Computed values

## gas-phase dissociation (SiMe2O)3⁺ → C6H17O3Si3 (SMILES [CH2][Si]1(C)O[Si](C)(C)O[Si](C)(C)O1) + H⁺, parent molecule: hexamethylcyclotrisiloxane
ωB97M-V//ωB97X-D3(BJ) results
remark: not checked against measurements
dissociation energy (T = 0 K): 8.64 eV

## the gas-phase dissociation Mg(NH2)(NEt2)⁻ → Mg(NEt2)⁻ + NH2
ωB97M-V//ωB97X-D3(BJ) results
remark: not checked against measurements
dissociation energy (T = 0 K): 2.64 eV

## the gas-phase dissociation NBr3⁺ → NBr2⁺ + Br
ωB97M-V//ωB97X-D3(BJ) results
remark: not checked against measurements
dissociation energy (T = 0 K): 1.71 eV

## gas-phase dissociation GeF4(NCMe)⁺ (in loosely held pieces) → GeF4⁺ + MeCN, NCMe: acetonitrile
ωB97M-V//ωB97X-D3(BJ) results
remark: not checked against measurements
dissociation energy (T = 0 K): 3.18 eV

## Hf(O)H2⁺(g) dissociating from its rearranged geometry to Hf(O)H(g) and H⁺(g)
ωB97M-V//ωB97X-D3(BJ) results
remark: not checked against measurements
dissociation energy (T = 0 K): 9.19 eV

## gas-phase dissociation InMe(acac)⁺ → In(acac)⁺ + CH3, acac: acetylacetonato
ωB97M-V//ωB97X-D3(BJ) results
remark: not checked against measurements
dissociation energy (T = 0 K): 2.82 eV

## gas-phase dissociation Ru(CO)4(PMe3)⁻ → Ru(CO)3(PMe3)⁻ + CO
ωB97M-V//ωB97X-D3(BJ) results
remark: not checked against measurements; the ion is at best metastable; a dipole-bound anion wouldn't show in this basis
dissociation energy (T = 0 K): 0.25 eV

## gas-phase dissociation Ta(NtBu)Br⁻ → TaBr + NtBu⁻
ωB97M-V//ωB97X-D3(BJ) results
remark: not checked against measurements; includes a large, rough spin-orbit shift; a ground state's spin is unsure
dissociation energy (T = 0 K): 7.37 eV

## the gas-phase dissociation Si(O)H⁺ (rearranged) → SiH⁺ + O
ωB97M-V//ωB97X-D3(BJ) results
remark: not checked against measurements
dissociation energy (T = 0 K): 7.69 eV

## gas-phase fragmentation of SiHBr2⁺ to H⁺ and neutral SiBr2
ωB97M-V//ωB97X-D3(BJ) results
remark: not checked against measurements
dissociation energy (T = 0 K): 7.79 eV

## dissociation of C2H5F⁺ into CH2F⁺ and CH3 in the gas phase, parent molecule: fluoroethane
ωB97M-V//ωB97X-D3(BJ) results
remark: not checked against measurements
dissociation energy (T = 0 K): 1.56 eV

## gas-phase dissociation TiCl2(OMe)2⁻ → TiCl(OMe)2⁻ + Cl
ωB97M-V//ωB97X-D3(BJ) results
remark: not checked against measurements; a ground state's spin is unsure
dissociation energy (T = 0 K): 5.18 eV

## gas-phase fragmentation of HfCl2Br⁺ to Cl⁺ and neutral HfClBr
ωB97M-V//ωB97X-D3(BJ) results
remark: not checked against measurements; spin-contaminated
dissociation energy (T = 0 K): 10.31 eV

## the gas-phase dissociation Te(tBu)⁺ → Te⁺ + tBu
ωB97M-V//ωB97X-D3(BJ) results
remark: not checked against measurements
dissociation energy (T = 0 K): 3.00 eV

## the gas-phase dissociation ZrHCl2⁺ → ZrCl2 + H⁺
ωB97M-V//ωB97X-D3(BJ) results
remark: not checked against measurements
dissociation energy (T = 0 K): 8.91 eV

## gas-phase dissociation YCp2⁺ → YCp + Cp⁺
ωB97M-V//ωB97X-D3(BJ) results
remark: not checked against measurements; a ground state's spin is unsure
dissociation energy (T = 0 K): 7.74 eV